Calculated properties

YAlCl6 [C2] (+2% biaxial strain in the (001) plane, other dimensions held) was studied in rev-vdW-DF2, where its electron band mass equals 1.15 mₑ.